Computed values

When the (001) surface of Ca5InAl2 in I4/mcm, tetragonal (terminated by 2 Ca over CaAl2) is calculated with r2SCAN, the electron work function is 2.67 eV. When Sb substituting for Te in Y6TeO12 in R-3, rhombohedral (at the defect's most favorable μ limit) is calculated with r2SCAN with HSE06 band edges (remark: further charges may be stable), the formation energy with the Fermi level at midgap is -0.36 eV.